Within optB88-vdW//r2SCAN+rVV10, tetrakis(dimethylamido)hafnium adsorbed on a full inhibitor layer of (diethylamino)trimethylsilane (bound by SiMe3(NEt2) + H* → SiC3H9* + C4H11N; 2.5 per nm²), less one molecule per cell, on a-HfO2 (6.7 OH/nm²) (1.19 nm² supercell) (remark: not checked against measurements; one patch of a glass that a learned potential made) is found to have a molecular adsorption energy (negative if bound) of -1.33 eV. Within DFT (r2SCAN), an In atom (bonded to 6 O at 2.10 to 2.34 Å) in reduced-density amorphous InGaZnO4 (ρ = 5.53 g cm⁻³) (non-defective cell, melt-quench realization 2) (remark: such values missed their lab check, which had only other elements; a learned potential made the glass) is found to have a ¹¹⁵In nuclear quadrupole coupling constant (C_Q) of -188 MHz and an asymmetry η_Q of the quadrupole coupling tensor of 0.58. A Hg_Si center in low quartz (silicon dioxide) (lowest-energy structure taken separately for each charge) was studied in DFT (r2SCAN) (remark: a doubtful state; not checked against measurements), where its transition level ε(-1/0) measured from the VBM equals 1.75 eV. Zn(N(CH3)2)(C2H5) adsorbed on Mo(110) was studied in RPBE//rev-vdW-DF2 (remark: the same calculation in rev-vdW-DF2 missed its lab check on binding energies), where its harmonic ΔG_ads at 200 °C, 10 Pa equals -0.04 eV, its harmonic ΔG_ads at 300 °C, 10 Pa equals 0.23 eV and its harmonic ΔG_ads at 400 °C, 10 Pa equals 0.50 eV. The reaction OH* + aniline → NHPh* + H2O (surface group's replacement) on bixbyite-structure In2O3(111) surface hydroxylated with 3.4 bridge-bonded OH per nm² (1.78 nm² surface cell) was studied in r2SCAN+rVV10, where its transition-state interatomic distance of the H–O bond made in the reaction equals 1.22 Å, its transition-state interatomic distance of the In–N bond made in the reaction equals 2.25 Å, its TS bond length of the N–H bond that is cleaved equals 1.27 Å, its transition-state interatomic distance of the In–O bond broken in the reaction, smaller of two values equals 2.16 Å, its TS bond length of the longer of the two In–O bonds that are cleaved equals 3.70 Å and its lower bound on the imaginary mode frequency at the first-order saddle point equals 463 cm^-1. Tetrakis(ethylmethylamido)hafnium adsorbed on a full inhibitor layer of pyridine (bound by pyridine → pyridine*; 2.5 per nm²), less one molecule per cell, on Ru(0001) (clean surface) (1.57 nm² supercell) was studied in r2SCAN+rVV10, where its closest H···Ru contact, H of the molecule to Ru of the surface equals 2.22 Å, its vertical distance of the precursor's Hf above the undisturbed layer's highest heavy atom equals 2.9 Å and its Bader charge of the adsorbate equals 0.03 e. A Fe_i center in silicon (charge 0, spin 1, about Td symmetry, nucleus: Si with 4 Si at 2.35 to 2.38 Å and 1 Fe at 2.74 Å, 2.74 Å from the atom with the most spin, mean of 6 alike) was studied in PBEsol on HSE06 geometries (remark: the isotropic part lacks core polarization), where its isotropic hyperfine constant a(²⁹Si) equals -6.29 MHz and its anisotropic ²⁹Si hyperfine constant b (A∥ = a + 2b) equals 0.73 MHz. Within ωB97M-V//ωB97X-D3(BJ), the gas-phase ion-pair formation e⁻ + PtCl2(CO) → PtCl2⁻ + CO⁺ + e⁻ (remark: not checked against measurements) is found to have an E_th (thermochemical, 0 K) of 12.09 eV. A Zn atom (neighbours O at 1.86, 1.94 and 1.95 Å; nearest metal Ga at 3.13 Å; 2.93 Å from the defect) at interstitial H (charge +1; as a hydroxyl; nearest metals Ga at 2.5 Å, Ga at 2.5 Å, Zn at 2.6 Å, Zn at 2.9 Å and Ga at 3.1 Å) in amorphous Ga-Zn oxide (Ga:Zn = 5:1) was studied in LAK ΔSCF on r2SCAN geometries (remark: not checked against measurements; a learned potential made the glass; without the cell's charged background, about 0.2 eV higher per unit of positive charge), where its XPS chemical shift ΔE_b of the Zn 2p level relative to its mean in the defect-free film equals 0.99 eV. Within hybrid DFT (HSE06), P on Al's site in alpha-Al2O3 (R-3c) (charge -3, spin 1/2, about C1 symmetry, nucleus: Al with 6 O at 1.83 to 1.98 Å, 4.49 Å from the atom with the most spin) (remark: this charge is never the stable one) is found to have an aluminum-27 nuclear quadrupole coupling eQV_zz/h of -2.81 MHz, an asymmetry of the EFG tensor of 0.69, an atomic spin population (Voronoi partitioning) of 0.005 electrons, a s-orbital spin population in the atom's PAW sphere of 0.002 electrons, a p-projected spin magnetization within the atom's PAW sphere of 0.002 electrons and a N_d↑ − N_d↓ in the atom's PAW sphere of 0.001 electrons. CH3F(ads) on NiAl(110) with Al/Ni termination was studied in detailed balance with unit sticking on rev-vdW-DF2 (remark: this method missed its lab check on binding energies), where its base-10 logarithm of the desorption rate constant in s⁻¹ at 200 °C equals 12.4, its base-10 logarithm of the desorption rate constant in s⁻¹ at 300 °C equals 12.6 and its base-10 logarithm of the desorption rate constant in s⁻¹ at 400 °C equals 12.8. the reaction cyclo[C(CH3)CH2CH2CHCH]* → MeCpH* + H* on Ir(211) (MeCpH: 1-methylcyclopentadiene) was studied in rev-vdW-DF2, where its C-H bond length in the transition state (breaking bond) equals 1.40 Å, its magnitude of the imaginary vibrational wavenumber at the saddle point, slab kept rigid equals 573 cm^-1, its net Bader charge on the adsorbate in the activated complex equals 0.02 e and its ZPE correction to the forward barrier equals -0.13 eV.